Simulation summary

compound  space group  case  method  strain energy [meV per atom]  average of the two in-plane principal stresses (tension taken as positive) [GPa]
Ni$_2$Co$_7$  Immm, orthorhombic  +2% biaxial strain in the (100) plane  MEAM (force field)  9.313  6.612